Computed values

r2SCAN+U predicts that rhombohedral Mn(SO$_{4}$)$_{2}$ (R3) has an effective density of states in the valence band at room temperature of 7.7e+20 cm⁻³, a ΔE to next VB (same spin) of 0.00 eV and an energy separation between the spin-up and spin-down valence-band maxima of 0.13 eV.

DFT-r2SCAN predicts that Sc6CrTe2 (P-62m) has an unscreened plasma frequency of 1.31 eV, an RMS Fermi velocity of 1.61 ×10⁵ m/s, a product of electrical resistivity ρ and carrier mean free path λ of 47.2 ×10⁻¹⁶ Ω m², a minimum unscreened plasma frequency of 1.16 eV, a max. plasma freq. of 1.58 eV and a ρλ product along the best axis of 33.4 ×10⁻¹⁶ Ω m².

DFT-r2SCAN predicts that rhombohedral Mg$_{4}$Rh$_{2}$Cu intermetallic (R$\bar{3}$m) has an ε′(633 nm) of -11 and a dielectric loss factor ε″ at 633 nm wavelength of 16.

DFT-HSE06 gives orthorhombic FeAlTiO$_{5}$ (iron aluminum titanium oxide) (Cmc2$_{1}$) a highest Fe on-site moment magnitude within atom-centered spheres of 3.92 Bohr magnetons and a highest O on-site moment magnitude within atom-centered spheres of 0.14 Bohr magnetons.

DFT-HSE06 predicts that trigonal SrGeIrO$_{6}$ (P$\bar{3}$1c) has a theoretical minimum direct band gap of 1.83 eV.

r2SCAN+rVV10 predicts that monoclinic NaAsF$_{4}$ (P2$_{1}$/c) has a per-atom electron population of the occupied As(4s) states of 1.6, a centre of gravity of the occupied As 4s states with respect to the top of the valence band of -6.47 eV, a per-atom electron population of the occupied As(4p) states of 1.3, a centre of gravity of the occupied As 4p states with respect to the top of the valence band of -4.15 eV, a per-atom electron population of the occupied F(2p) states of 5.6 and a centre of gravity of the occupied F 2p states with respect to the top of the valence band of -3.34 eV.

DFT-r2SCAN gives tetragonal Sc$_{5}$Co$_{2}$In$_{2}$Ga intermetallic (P4/mbm) a Sc-3d N(E$_{F}$) per eV per Sc atom of 0.66, a Co-3d N(E$_{F}$) per eV per Co atom of 0.22, an In-5s N(E$_{F}$) per eV per In atom of 0.027, an In-5p N(E$_{F}$) per eV per In atom of 0.34, a Ga-4s N(E$_{F}$) per eV per Ga atom of 0.015 and a Ga-4p N(E$_{F}$) per eV per Ga atom of 0.53.

DFT-r2SCAN predicts that orthorhombic Ni$_{3}$Pt intermetallic (Pmmm) has an electronic density of states at the Fermi level N(E$_{F}$) of 1.22 per eV per atom.

DFT-r2SCAN predicts that hexagonal YPt$_{6}$B$_{2}$ (yttrium platinum boride) (P6/mmm) has a d$_{NN}$(Pt–B) of 2.13 angstrom and a d$_{NN}$(Y–Pt) of 3.09 angstrom.

DFT-r2SCAN predicts that RbY(TeO3)2 (Pnma) has an avg. Bader vol. (Rb) of 25.2 Å³, an avg. Bader vol. (Y) of 12.6 Å³, an avg. Bader vol. (Te) of 21.3 Å³ and an avg. Bader vol. (O) of 16.9 Å³.

DFT-HSE06 gives KV(CO3)2 (P-1) a highest V on-site moment magnitude within atom-centered spheres of 1.55 Bohr magnetons.

DFT-HSE06 predicts that MgSnP (C2/m) has a theoretical E$_{g}$ of 0.29 eV.